Mn6Al11Tl in C2/m, close pair
functional: r2SCAN
remark: not the ground state
d_min(Tl–Tl): 2.840 angstrom